Calculated properties

formula, space group, functional, computed E_gap [eV]
sodium tantalum chloride, "P-31c, #163", r2SCAN+rVV10, 3.1